First-principles data

## CaCu (space group R-3m, No. 166)
MS1 results
density of states within about 0.2 eV of the Fermi energy: 0.556 states/eV per atom